First-principles data

DFT-PBE gives cubic LiCu (Pm-3m, cubic) (on the lattice of LiAu) an electronic DOS in a window of about ±0.2 eV centered on the Fermi energy of 0.302 states/eV per atom and an average electron speed at the Fermi level of 8.392 10⁵ m/s.
MACE-MPA-0 (machine-learned potential) gives tetragonal MnGe3Se3Te (P4/mmm, tetragonal) (remark: not the ground state) a V/N of 23 A^3/atom.
TPSS predicts that L12-ordered Cu3Ag (+1% biaxial strain in the (001) plane) has a V/N of 13 A^3/atom.
DFT-PBE predicts that trigonal Co2AuCu3Sn6 (P312, trigonal) (+3.6% uniaxial strain along [11-20]) has an electronic DOS in a window of about ±0.4 eV centered on the Fermi energy of 0.528 states/eV per atom.
PET-MAD-S 1.6 (machine-learned potential) predicts that W2N (P-3m1) has a V/N of 12 A^3/atom.
vdW-DF-cx gives B5AlN6 (P31m) (remark: doubtful: it includes the strain energy of another functional's geometry) a formation energy per atom of -1.5 eV per atom.
DFT-PBEsol gives tetragonal NbTeF2 (P4/mmm, tetragonal) an electronic DOS in a window of about ±0.2 eV centered on the Fermi energy of 0.558 states/eV per atom, an average electron speed at the Fermi level of 4.669 10⁵ m/s, a shear modulus (VRH average) of 36.82 GPa, a Young's modulus (Voigt–Reuss–Hill average) of 97.50 GPa, a C11 of 227.8 GPa and a C12 of 20.46 GPa.
DFT-PBEsol gives cubic Mn3GeC (Pm-3m, cubic) a net spin moment of 0.6 μB/atom.
DFT (LDA) predicts that monoclinic BiVSe4 (Cm, monoclinic) (at 2 GPa) has a V/N of 22 A^3/atom.
DFT-PBEsol gives trigonal In3Al3P5As (P3m1, trigonal) a hole eff. mass (directional harmonic avg.) of 0.260 m_e.
revPBE gives C54 TiSi2 (Fddd, orthorhombic) an electronic DOS in a window of about ±0.2 eV centered on the Fermi energy of 0.361 states/eV per atom.
PET-OMat-S (machine-learned potential) gives orthorhombic FeCoB2 (Amm2, orthorhombic) a lowest ω_opt(Γ) (< 0 if imaginary) of 218.6 cm^-1.